Calculations on H interstitial in amorphous In-Ga-Zn-O (In:Ga:Zn = 1:2:1) (mean over sites) with HSE06 (relaxed in HSE06) (remark: a learned potential made the glass; not checked against measurements; some of its traps are shallow in r2SCAN, and may ionise in a larger cell) yield an energy as a hydroxyl beside two trapped electrons less that as a hydride (charge -1) of -0.28 eV.
Calculations on H interstitial in amorphous In-Ga-Zn-O (In:Ga:Zn = 1:1:2) (mean over sites) with HSE (remark: a learned potential made the glass; not checked against measurements; some of its traps are shallow in r2SCAN, and may ionise in a larger cell) yield an energy as a hydroxyl beside two trapped electrons less that as a hydride (charge -1) of -0.42 eV.
Calculations on interstitial H in amorphous Ga2O3 (mean over sites) with DD-PBE0 (remark: a learned potential made the glass; not checked against measurements; some of its traps are shallow in r2SCAN, and may ionise in a larger cell) yield an energy as a hydroxyl beside two trapped electrons less that as a hydride (charge -1) of -0.11 eV.
Calculations on H interstitial defect in a low-density amorphous InGaZnO$_{4}$ network (5.24 g cm⁻³) (mean over sites) with HISS (remark: a learned potential made the glass; not checked against measurements; some of its traps are shallow in r2SCAN, and may ionise in a larger cell) yield an energy as a hydroxyl beside two trapped electrons less that as a hydride (charge -1) of -0.48 eV.
Calculations on H interstitial in amorphous In-Ga-Zn-O (In:Ga:Zn = 2:1:1) (mean over sites) with HSE (remark: a learned potential made the glass; not checked against measurements; some of its traps are shallow in r2SCAN, and may ionise in a larger cell) yield an energy as a hydroxyl beside two trapped electrons less that as a hydride (charge -1) of -0.49 eV.
Calculations on interstitial H in amorphous In-Ga oxide (In:Ga = 1:1) (mean over sites) with HISS (remark: a learned potential made the glass; not checked against measurements; some of its traps are shallow in r2SCAN, and may ionise in a larger cell) yield an energy as a hydroxyl beside two trapped electrons less that as a hydride (charge -1) of -0.26 eV.
With HSE06 (relaxed in HSE06), we obtain for H interstitial in amorphous In-Ga-Zn-O (In:Ga:Zn = 5:1:3) (mean over sites) (remark: a learned potential made the glass; not checked against measurements; some of its traps are shallow in r2SCAN, and may ionise in a larger cell) an energy as a hydroxyl beside two trapped electrons less that as a hydride (charge -1) of -0.54 eV.
Calculations on H_i defect in amorphous In-Zn oxide, cation ratio In:Zn = 1:3 (mean over sites) with HSE (remark: a learned potential made the glass; not checked against measurements; some of its traps are shallow in r2SCAN, and may ionise in a larger cell) yield an energy as a hydroxyl beside two trapped electrons less that as a hydride (charge -1) of -0.14 eV.
With HSE06 (relaxed in HSE06), we obtain for interstitial H in amorphous Ga-Zn oxide (Ga:Zn = 1:2) (mean over sites) (remark: a learned potential made the glass; not checked against measurements; some of its traps are shallow in r2SCAN, and may ionise in a larger cell) an energy as a hydroxyl beside two trapped electrons less that as a hydride (charge -1) of -0.11 eV.
Calculations on H interstitial in amorphous In-Ga-Zn-O (In:Ga:Zn = 3:1:2) (mean over sites) with DD-PBE0 (remark: a learned potential made the glass; not checked against measurements; some of its traps are shallow in r2SCAN, and may ionise in a larger cell) yield an energy as a hydroxyl beside two trapped electrons less that as a hydride (charge -1) of -0.22 eV.
With HSE06 (relaxed in HSE06), we obtain for interstitial H in amorphous In-Ga oxide (In:Ga = 2:1) (mean over sites) (remark: a learned potential made the glass; not checked against measurements; some of its traps are shallow in r2SCAN, and may ionise in a larger cell) an energy as a hydroxyl beside two trapped electrons less that as a hydride (charge -1) of -0.21 eV.
Calculations on H interstitial in amorphous In-Ga-Zn-O (In:Ga:Zn = 1:3:6) (mean over sites) with HSE (remark: a learned potential made the glass; not checked against measurements; some of its traps are shallow in r2SCAN, and may ionise in a larger cell) yield an energy as a hydroxyl beside two trapped electrons less that as a hydride (charge -1) of -0.28 eV.